Calculated properties

crystal  space group  measured  method  formation energy [eV per atom]
As2Se3  C2/m  As2Se3 (phase not stated): formation enthalpy -102.51 kJ/mol (single crystal, 298.15 K)  PET-OMat-S+D3(BJ) (machine-learned potential)  -0.10